Calculated properties

Crystal	Space group	Method	Result
L12 ScGa₃	Pm3̄m	r2SCAN	ρph(300 K) along the best-conducting direction (r2SCAN) 12.61 uOhm cm; ρ_max/ρ_min over crystal directions in r2SCAN 1; phonon-limited electrical resistivity at 77 K from the Ziman formula 1.93 uOhm cm; temperature coefficient of the phonon-limited resistivity at 300 K in r2SCAN 0.36 % per K; Drude relaxation time at 300 K (r2SCAN) 7.6 fs; plasma energy ħω_p (r2SCAN) 7.14 eV
rock-salt yttrium monoselenide	Fm3̄m	r2SCAN	ρph(300 K) along the best-conducting direction (r2SCAN) 38.65 uOhm cm; ρ_max/ρ_min over crystal directions in r2SCAN 1; electrical resistivity due to phonon scattering at 77 K, calculated with Ziman's formula and the r2SCAN functional 8.25 uOhm cm; temperature coefficient of the phonon-limited resistivity at 300 K in r2SCAN 0.34 % per K; Drude relaxation time at 300 K (r2SCAN) 3.0 fs; plasma energy ħω_p (r2SCAN) 6.47 eV
Rh₃In₂S₂ shandite	-	r2SCAN	ρph(300 K) along the best-conducting direction (r2SCAN) 54.11 uOhm cm
TaBeB	P6̄m2	r2SCAN	ρph(300 K) along the best-conducting direction (r2SCAN) 13.49 uOhm cm; ρ_max/ρ_min over crystal directions in r2SCAN 1.21; electrical resistivity due to phonon scattering at 77 K, calculated with Ziman's formula and the r2SCAN functional 1.63 uOhm cm; phonon-limited (1/ρ)(dρ/dT) at T = 300 K 0.47 % per K; Drude relaxation time at 300 K (r2SCAN) 111.6 fs; plasma energy ħω_p (r2SCAN) 1.70 eV
TaSiAs	P4/nmm	r2SCAN	ρph(300 K) along the best-conducting direction (r2SCAN) 42.22 uOhm cm; ρ_max/ρ_min over crystal directions in r2SCAN 1.02; phonon-limited electrical resistivity at 77 K from the Ziman formula 5.89 uOhm cm; temperature coefficient of the phonon-limited resistivity at 300 K in r2SCAN 0.376 % per K; Drude relaxation time at 300 K (r2SCAN) 15.1 fs; plasma energy ħω_p (r2SCAN) 2.76 eV
Heusler Ru₂TiAl	Fm3̄m	r2SCAN	ρph(300 K) along the best-conducting direction (r2SCAN) 23.12 uOhm cm; ρ_max/ρ_min over crystal directions in r2SCAN 1; electrical resistivity due to phonon scattering at 77 K, calculated with Ziman's formula and the r2SCAN functional 2.65 uOhm cm; temperature coefficient of the phonon-limited resistivity at 300 K in r2SCAN 0.38 % per K; Drude relaxation time at 300 K (r2SCAN) 8.9 fs; plasma energy ħω_p (r2SCAN) 4.87 eV
Li₂OsSi	F4̄3m	r2SCAN	ρph(300 K) along the best-conducting direction (r2SCAN) 10.34 uOhm cm
NiAs-type TiAs	P63/mmc	r2SCAN	ρph(300 K) along the best-conducting direction (r2SCAN) 20.61 uOhm cm; ρ_max/ρ_min over crystal directions in r2SCAN 2.32; electrical resistivity due to phonon scattering at 77 K, calculated with Ziman's formula and the r2SCAN functional 4.01 uOhm cm; temperature coefficient of the phonon-limited resistivity at 300 K in r2SCAN 0.38 % per K; τ_Drude(300 K) 12.2 fs; plasma energy ħω_p (r2SCAN) 3.48 eV